Calculated properties

r²SCAN gives PdCuSb4 (P21/c) an ε_2 at 3 eV excluding the intraband (Drude) term of 16 and an ε_2 at 5 eV excluding the intraband (Drude) term of 4.8.

r²SCAN gives Y3Pd3InAl2 (Amm2) an ε_2 at 0.5 eV excluding the intraband (Drude) term of 49, an ε_2 at 0.75 eV excluding the intraband (Drude) term of 35, an ε_2 at 1 eV excluding the intraband (Drude) term of 28, an ε_2 at 1.25 eV excluding the intraband (Drude) term of 27, an ε_2 at 1.5 eV excluding the intraband (Drude) term of 15 and an ε_2 at 2 eV excluding the intraband (Drude) term of 14.

r2SCAN+rVV10 predicts that CoPt2Te6 (C2/m) has an ε_2 at 0.5 eV excluding the intraband (Drude) term of 21, an ε_2 at 0.75 eV excluding the intraband (Drude) term of 14, an ε_2 at 1 eV excluding the intraband (Drude) term of 18, an ε_2 at 1.25 eV excluding the intraband (Drude) term of 20, an ε_2 at 1.5 eV excluding the intraband (Drude) term of 16 and an ε_2 at 2 eV excluding the intraband (Drude) term of 19.

r²SCAN gives AuGaSb (P-1) an ε_2 at 0.5 eV excluding the intraband (Drude) term of 66, an ε_2 at 0.75 eV excluding the intraband (Drude) term of 60, an ε_2 at 1 eV excluding the intraband (Drude) term of 61, an ε_2 at 1.25 eV excluding the intraband (Drude) term of 56, an ε_2 at 1.5 eV excluding the intraband (Drude) term of 44 and an ε_2 at 2 eV excluding the intraband (Drude) term of 28.

r²SCAN predicts that PuMo2Si2C (P4/mmm) has an ε_2 at 0.5 eV excluding the intraband (Drude) term of 30, an ε_2 at 0.75 eV excluding the intraband (Drude) term of 50, an ε_2 at 1 eV excluding the intraband (Drude) term of 41, an ε_2 at 1.25 eV excluding the intraband (Drude) term of 31, an ε_2 at 1.5 eV excluding the intraband (Drude) term of 25 and an ε_2 at 2 eV excluding the intraband (Drude) term of 22.

r²SCAN predicts that full-Heusler Rh2MnSb (Fm-3m) has an ε_2 at 3 eV excluding the intraband (Drude) term of 15 and an ε_2 at 5 eV excluding the intraband (Drude) term of 8.7.

r²SCAN gives Sc4RuCu2Zn (R-3m) an ε_2 at 0.5 eV excluding the intraband (Drude) term of 93, an ε_2 at 0.75 eV excluding the intraband (Drude) term of 35, an ε_2 at 1 eV excluding the intraband (Drude) term of 16, an ε_2 at 1.25 eV excluding the intraband (Drude) term of 8.9, an ε_2 at 1.5 eV excluding the intraband (Drude) term of 8.2 and an ε_2 at 2 eV excluding the intraband (Drude) term of 12.

r²SCAN predicts that Sr2Au3ZnGe4 (P-4m2) has an ε_2 at 3 eV excluding the intraband (Drude) term of 12 and an ε_2 at 5 eV excluding the intraband (Drude) term of 6.8.

r²SCAN predicts that Sr5Au2In (I4/mcm) has an ε_2 at 3 eV excluding the intraband (Drude) term of 2.2 and an ε_2 at 5 eV excluding the intraband (Drude) term of 3.9.

r²SCAN gives Y2Ni3ZnGa4 (P-4m2) an ε_2 at 3 eV excluding the intraband (Drude) term of 9.9 and an ε_2 at 5 eV excluding the intraband (Drude) term of 7.9.

r²SCAN predicts that V2RhC (P63/mmc) has an ε_2 at 0.5 eV excluding the intraband (Drude) term of 87, an ε_2 at 0.75 eV excluding the intraband (Drude) term of 66, an ε_2 at 1 eV excluding the intraband (Drude) term of 62, an ε_2 at 1.25 eV excluding the intraband (Drude) term of 46, an ε_2 at 1.5 eV excluding the intraband (Drude) term of 39 and an ε_2 at 2 eV excluding the intraband (Drude) term of 37.

r²SCAN predicts that MgZn2Al3 (Immm) has an ε_2 at 3 eV excluding the intraband (Drude) term of 14 and an ε_2 at 5 eV excluding the intraband (Drude) term of 2.2.

r²SCAN predicts that Y2TiRuSi2 (P-4m2) has an ε_2 at 0.5 eV excluding the intraband (Drude) term of 45, an ε_2 at 0.75 eV excluding the intraband (Drude) term of 32, an ε_2 at 1 eV excluding the intraband (Drude) term of 25, an ε_2 at 1.25 eV excluding the intraband (Drude) term of 25, an ε_2 at 1.5 eV excluding the intraband (Drude) term of 24 and an ε_2 at 2 eV excluding the intraband (Drude) term of 17.

r²SCAN predicts that Cu12ZnGe3 (P4/mmm) has an ε_2 at 3 eV excluding the intraband (Drude) term of 8.3 and an ε_2 at 5 eV excluding the intraband (Drude) term of 6.8.

r²SCAN gives YMgNi2 (Amm2) an ε_2 at 3 eV excluding the intraband (Drude) term of 14 and an ε_2 at 5 eV excluding the intraband (Drude) term of 3.8.

r²SCAN predicts that Y3Pd2Ge4 (C2/m) has an ε_2 at 3 eV excluding the intraband (Drude) term of 14 and an ε_2 at 5 eV excluding the intraband (Drude) term of 8.4.